Computed values

## SiHF* dissociation to SiH* and F* on NiSi(010) with mixed Ni/Si termination (indexed with b < a < c)
harmonic transition-state theory on optB88-vdW//rev-vdW-DF2 results
remark: the same calculation in rev-vdW-DF2 missed its lab check on barriers; the barrier may be far too high, as the top wasn't joined to the reactant; no saddle, as the path falls straight to the products
log₁₀ of the forward rate constant kf (s⁻¹) at 200 °C: 8.3
log₁₀ of the forward rate constant kf (s⁻¹) at 300 °C: 9.1
log₁₀ of the forward rate constant kf (s⁻¹) at 400 °C: 9.6
log₁₀(k_−1/s⁻¹), reverse step, per site with θ = 1 for each reacting adsorbate, T = 300 °C: 7.1

## reaction Mo(C6H6)(CO)3* → Mo(cyclo[CCHCHCHCHCH])(CO)3* + H* on Mo(110) precovered with 11.4 H per nm², 1.75 nm² cell
harmonic transition-state theory on r²SCAN+rVV10//rev-vdW-DF2 results
remark: the same calculation in rev-vdW-DF2 missed its lab check on clean surfaces' barriers; the barrier may be too high, as the path starts above the reactants' lowest state; may be too fast, as any rise to the separated fragments isn't counted
log₁₀ of the forward rate constant kf (s⁻¹) at 200 °C: -11.3
log₁₀ of the forward rate constant kf (s⁻¹) at 300 °C: -6.8
log₁₀ of the forward rate constant kf (s⁻¹) at 400 °C: -3.7
log10 of the probability of reaction per impinging gas molecule at 300 °C, provided the layer does not block it: 0.0

## surface reaction of adsorbed Zr(CH3)Cl3 with adsorbed H, giving adsorbed ZrCl3 and CH4, on the Al-terminated (110) face of D0₂₃-type ZrAl3
harmonic transition-state theory on rev-vdW-DF2 results
remark: this method missed its lab check on barriers
log10 of the forward rate constant in s⁻¹ at 200 °C, per site at unit coverages: 3.0
log10 of the forward rate constant in s⁻¹ at 300 °C, per site at unit coverages: 4.8
log10 of the forward rate constant in s⁻¹ at 400 °C, per site at unit coverages: 6.1
log₁₀(k_−1/s⁻¹), reverse step, per site with θ = 1 for each reacting adsorbate, T = 300 °C: 5.3

## reaction Ti(CH3)(Cp)* → Ti(CH3)* + (Cp)* on Si/Ti-terminated Ti5Si3(0001)
harmonic transition-state theory on optB88-vdW//rev-vdW-DF2 results
remark: the same calculation in rev-vdW-DF2 missed its lab check on barriers; the program warned about an electronic state; the saddle has no imaginary mode on a rigid slab
log₁₀ of the forward rate constant kf (s⁻¹) at 200 °C: 4.7
log₁₀ of the forward rate constant kf (s⁻¹) at 300 °C: 6.2
log₁₀ of the forward rate constant kf (s⁻¹) at 400 °C: 7.2
log₁₀(k_−1/s⁻¹), reverse step, per site with θ = 1 for each reacting adsorbate, T = 300 °C: 8.4

## decomposition of MoI4* to MoI3* + I* over silicon-terminated Mo3Si(110) with preadsorbed hydrogen (14.8 atoms/nm²), 1.35 nm² cell
harmonic transition-state theory on RPBE//rev-vdW-DF2 results
remark: the layer rearranges into a higher form than its reference, and a lower one may exist; an adsorbed state may be short-lived; may be too fast, as any rise to the separated fragments isn't counted
log₁₀ of the forward rate constant kf (s⁻¹) at 200 °C: 7.0
log₁₀ of the forward rate constant kf (s⁻¹) at 300 °C: 8.0
log₁₀ of the forward rate constant kf (s⁻¹) at 400 °C: 8.8

## the reaction SiH3Cl* → SiH3* + Cl* on Si-terminated tetragonal MoSi2(112) precovered with 1.8 C6H6 per nm², 1.65 nm² cell
harmonic transition-state theory on rev-vdW-DF2 results
remark: this method missed its lab check on clean surfaces' barriers
log₁₀ of the forward rate constant kf (s⁻¹) at 200 °C: 4.9
log₁₀ of the forward rate constant kf (s⁻¹) at 300 °C: 6.0
log₁₀ of the forward rate constant kf (s⁻¹) at 400 °C: 6.8
log10 of the probability of reaction per impinging gas molecule at 300 °C, provided the layer does not block it: -5.3

## the reaction Ru(cymene)(chd)* → Ru(chd)* + cymene* on Ru(10-15), chd: 1,3-cyclohexadiene, cymene: p-cymene
harmonic transition-state theory on rev-vdW-DF2 results
remark: this method missed its lab check on barriers; an adsorbate's ring lies on the surface, and has nearly left its metal; the barrier may be too low, as DFT didn't follow the whole path
log₁₀ of the forward rate constant kf (s⁻¹) at 200 °C: 6.1
log₁₀ of the forward rate constant kf (s⁻¹) at 300 °C: 7.2
log₁₀ of the forward rate constant kf (s⁻¹) at 400 °C: 8.1

## surface reaction Ni(CH3C(O)CHC(CH2)O)(ads) → Ni(ads) + CH3C(O)CHC(CH2)O(ads) on Ni2Al3(10-11) (Al termination)
harmonic transition-state theory on r²SCAN+rVV10//rev-vdW-DF2 results
remark: the same calculation in rev-vdW-DF2 missed its lab check on barriers; the saddle is mainly another motion than the bond's breaking
log₁₀ of the forward rate constant kf (s⁻¹) at 200 °C: 3.2
log₁₀ of the forward rate constant kf (s⁻¹) at 300 °C: 5.1
log₁₀ of the forward rate constant kf (s⁻¹) at 400 °C: 6.5
log₁₀(k_−1/s⁻¹), reverse step, per site with θ = 1 for each reacting adsorbate, T = 300 °C: 0.2

## the reaction Ti(CH3)Cl3* → TiCl3* + CH3* on Al-terminated γ-TiAl(110) precovered with 8.8 H per nm², 1.37 nm² cell
harmonic transition-state theory on optB88-vdW//rev-vdW-DF2 results
remark: the same calculation in rev-vdW-DF2 missed its lab check on clean surfaces' barriers; may be too fast, as any rise to the separated fragments isn't counted
log₁₀ of the forward rate constant kf (s⁻¹) at 200 °C: 5.3
log₁₀ of the forward rate constant kf (s⁻¹) at 300 °C: 6.8
log₁₀ of the forward rate constant kf (s⁻¹) at 400 °C: 7.8
log10 of the probability of reaction per impinging gas molecule at 300 °C, provided the layer does not block it: 0.0

## reaction CO2* → CO* + O* on Ni-terminated δ-Ni2Si(100) (axes b < a < c) precovered with 5.7 CO per nm², 1.05 nm² cell
harmonic transition-state theory on RPBE//rev-vdW-DF2 results
remark: the layer rearranges into a higher form than its reference, and a lower one may exist; the reactant is unbound in this method, so this means little
log₁₀ of the forward rate constant kf (s⁻¹) at 200 °C: 0.5
log₁₀ of the forward rate constant kf (s⁻¹) at 300 °C: 2.3
log₁₀ of the forward rate constant kf (s⁻¹) at 400 °C: 3.6

## the reaction Mo((CH3)3CN)2(NH)* → Mo((CH3)3CNH)((CH3)3CN)N* on Mo/N-terminated β-Mo2N(001)
harmonic transition-state theory on r²SCAN+rVV10//rev-vdW-DF2 results
remark: the same calculation in rev-vdW-DF2 missed its lab check on barriers
log₁₀ of the forward rate constant kf (s⁻¹) at 200 °C: -4.3
log₁₀ of the forward rate constant kf (s⁻¹) at 300 °C: -1.2
log₁₀ of the forward rate constant kf (s⁻¹) at 400 °C: 0.9
log10(k_rev/s⁻¹) at 300 °C: 0.7

## reaction Ir(MeCp)(cod)* + O* → Ir(MeCp)* + cyclo[CH(O)CH2CH2CHCHCH2CH2CH]* on Ir(111) precovered with 7.4 O per nm², 1.61 nm² cell, cod: 1,5-cyclooctadiene
harmonic transition-state theory on optB88-vdW//rev-vdW-DF2 results
remark: the same calculation in rev-vdW-DF2 missed its lab check on clean surfaces' barriers; includes a transfer of charge that depends on the cell, and is probably overstated; DFT didn't follow the whole path; may be too fast, as any rise to the separated fragments isn't counted
log10 of the forward rate constant in s⁻¹ at 200 °C, per site at unit coverages: -11.3
log10 of the forward rate constant in s⁻¹ at 300 °C, per site at unit coverages: -6.9
log10 of the forward rate constant in s⁻¹ at 400 °C, per site at unit coverages: -3.8

## splitting of surface-bound SiFCH3 into surface-bound CH3 and SiF on the Si-terminated (210) face of HfSi (b shortest, a longest)
harmonic transition-state theory on RPBE//rev-vdW-DF2 results
log₁₀ of the forward rate constant kf (s⁻¹) at 200 °C: -1.1
log₁₀ of the forward rate constant kf (s⁻¹) at 300 °C: 1.4
log₁₀ of the forward rate constant kf (s⁻¹) at 400 °C: 3.1
log₁₀(k_−1/s⁻¹), reverse step, per site with θ = 1 for each reacting adsorbate, T = 300 °C: 12.2

## the reaction RhH(PF3)4* → RhH(PF3)3* + PF3* on Rh(111) precovered with 5.7 CO per nm², 1.57 nm² cell
harmonic transition-state theory on r²SCAN+rVV10//rev-vdW-DF2 results
remark: the same calculation in rev-vdW-DF2 missed its lab check on clean surfaces' barriers; the slab's lower magnetic state isn't used; may be too fast, as any rise to the separated fragments isn't counted
log₁₀ of the forward rate constant kf (s⁻¹) at 200 °C: 11.8
log₁₀ of the forward rate constant kf (s⁻¹) at 300 °C: 12.0
log₁₀ of the forward rate constant kf (s⁻¹) at 400 °C: 12.1

## reaction Cu(hfac)(cod)* → Cu(cyclo[CCH2CH2CHCHCH2CH2CH])(hfac)* + H* on Al/Cu-terminated θ-CuAl2(101), cod: 1,5-cyclooctadiene, hfac: hexafluoroacetylacetonate
harmonic transition-state theory on rev-vdW-DF2 results
remark: this method missed its lab check on barriers; the surface itself rearranges; it probably has a faster way to split
log₁₀ of the forward rate constant kf (s⁻¹) at 200 °C: -0.9
log₁₀ of the forward rate constant kf (s⁻¹) at 300 °C: 1.5
log₁₀ of the forward rate constant kf (s⁻¹) at 400 °C: 3.3
log₁₀(k_−1/s⁻¹), reverse step, per site with θ = 1 for each reacting adsorbate, T = 300 °C: 1.9
log10 of the reaction probability per gas-surface collision at 300 °C: 0.0

## Si2H6* + Br* → SiH3SiH2* + HBr* on Si-terminated NbSi2(10-12) with a Br precoverage of 6.5 per nm², 1.53 nm² cell
harmonic transition-state theory on RPBE//rev-vdW-DF2 results
remark: the surface itself rearranges; an adsorbed state may be short-lived; the barrier may be too high, as the path starts above the reactants' lowest state; the layer rearranges into a higher form than its reference, and a lower one may exist
log10 of the forward rate constant in s⁻¹ at 200 °C, per site at unit coverages: -15.3
log10 of the forward rate constant in s⁻¹ at 300 °C, per site at unit coverages: -10.6
log10 of the forward rate constant in s⁻¹ at 400 °C, per site at unit coverages: -7.3

## the reaction SiI3* → SiI2* + I* on Co/Si-terminated CoSi2(110)
harmonic transition-state theory on rev-vdW-DF2 results
remark: this method missed its lab check on barriers; no saddle, as the path falls straight to the products
log₁₀ of the forward rate constant kf (s⁻¹) at 200 °C: 11.5
log₁₀ of the forward rate constant kf (s⁻¹) at 300 °C: 11.6
log₁₀ of the forward rate constant kf (s⁻¹) at 400 °C: 11.7

## the reaction Pt(CH2CHCH2)2* + O* → Pt(CH2CHCH2)(CH2CHCH)* + OH* on Pt(111)
harmonic transition-state theory on RPBE//rev-vdW-DF2 results
log10 of the forward rate constant in s⁻¹ at 200 °C, per site at unit coverages: 2.0
log10 of the forward rate constant in s⁻¹ at 300 °C, per site at unit coverages: 4.1
log10 of the forward rate constant in s⁻¹ at 400 °C, per site at unit coverages: 5.6
log₁₀(k_−1/s⁻¹), reverse step, per site with θ = 1 for each reacting adsorbate, T = 300 °C: 3.4

## dissociation of adsorbed SiCl4 into SiCl3* and Cl* on Si-terminated TaSi2(10-12) bearing 6.5 CH3O per nm², 1.53 nm² cell
harmonic transition-state theory on RPBE//rev-vdW-DF2 results
remark: the barrier may be too high, as the path starts above the reactants' lowest state; the surface itself rearranges; the layer rearranges into a higher form than its reference, and a lower one may exist; the barrier may be too low, as DFT didn't follow the whole path; may be too fast, as any rise to the separated fragments isn't counted; the reactant is unbound in this method, so this means little
log₁₀ of the forward rate constant kf (s⁻¹) at 200 °C: -8.2
log₁₀ of the forward rate constant kf (s⁻¹) at 300 °C: -4.4
log₁₀ of the forward rate constant kf (s⁻¹) at 400 °C: -1.8

## the reaction RhCl(CO)2* → RhCl(CO)* + CO* on Al/Rh-terminated RhAl(110) precovered with 15.8 Rh per nm², 1.01 nm² cell
harmonic transition-state theory on optB88-vdW//rev-vdW-DF2 results
remark: the same calculation in rev-vdW-DF2 missed its lab check on clean surfaces' barriers; the surface itself rearranges; may be too fast, as any rise to the separated fragments isn't counted
log₁₀ of the forward rate constant kf (s⁻¹) at 200 °C: 10.8
log₁₀ of the forward rate constant kf (s⁻¹) at 300 °C: 11.2
log₁₀ of the forward rate constant kf (s⁻¹) at 400 °C: 11.5
log10 of the reaction probability per gas-surface collision at 300 °C: 0.0

## reaction Ni(CH2CHCH2)(Cp)* → Ni(CH2CHCH2)* + (Cp)* on Al/Ni-terminated NiAl(110) precovered with 5.3 CH3 per nm², 0.94 nm² cell
harmonic transition-state theory on r²SCAN+rVV10//rev-vdW-DF2 results
remark: the same calculation in rev-vdW-DF2 missed its lab check on clean surfaces' barriers; the saddle has no imaginary mode on a rigid slab; a lower path may have been missed; DFT didn't follow the whole path; may be too fast, as any rise to the separated fragments isn't counted
log₁₀ of the forward rate constant kf (s⁻¹) at 200 °C: -0.1
log₁₀ of the forward rate constant kf (s⁻¹) at 300 °C: 2.1
log₁₀ of the forward rate constant kf (s⁻¹) at 400 °C: 3.6
log10 of the probability of reaction per impinging gas molecule at 300 °C, provided the layer does not block it: -8.9

## the reaction AlCl3* → AlCl2* + Cl* on Al-terminated Al3Ta(110) precovered with 8.6 CH3 per nm², 1.4 nm² cell
harmonic transition-state theory on optB88-vdW//rev-vdW-DF2 results
remark: the same calculation in rev-vdW-DF2 missed its lab check on clean surfaces' barriers; an adsorbed state may be short-lived; the layer has a lower arrangement that the search missed; no saddle was found on the path; may be too fast, as any rise to the separated fragments isn't counted
log₁₀ of the forward rate constant kf (s⁻¹) at 200 °C: -10.7
log₁₀ of the forward rate constant kf (s⁻¹) at 300 °C: -6.7
log₁₀ of the forward rate constant kf (s⁻¹) at 400 °C: -3.9

## reaction Ti(N(CH3)2)3(Cp)* → Ti(N(CH3)2)2(Cp)* + N(CH3)2* on Si-terminated TiSi(210) (axes b < c < a)
harmonic transition-state theory on rev-vdW-DF2 results
remark: this method missed its lab check on barriers
log₁₀ of the forward rate constant kf (s⁻¹) at 200 °C: 4.9
log₁₀ of the forward rate constant kf (s⁻¹) at 300 °C: 6.1
log₁₀ of the forward rate constant kf (s⁻¹) at 400 °C: 7.0
log₁₀(k_−1/s⁻¹), reverse step, per site with θ = 1 for each reacting adsorbate, T = 300 °C: -3.9
log10 of the reaction probability per gas-surface collision at 300 °C: -3.3

## reaction cyclo[C(CH3)(SiH3)CHCHCHCH]* → cyclo[C(CH3)(SiH2)CHCHCHCH]* + H* on Si-terminated ZrSi2(021) (axes c < a < b)
harmonic transition-state theory on rev-vdW-DF2 results
remark: this method missed its lab check on barriers
log₁₀ of the forward rate constant kf (s⁻¹) at 200 °C: 11.4
log₁₀ of the forward rate constant kf (s⁻¹) at 300 °C: 11.8
log₁₀ of the forward rate constant kf (s⁻¹) at 400 °C: 12.0
log₁₀(k_−1/s⁻¹), reverse step, per site with θ = 1 for each reacting adsorbate, T = 300 °C: 3.6
log10 of the reaction probability per gas-surface collision at 300 °C: 0.0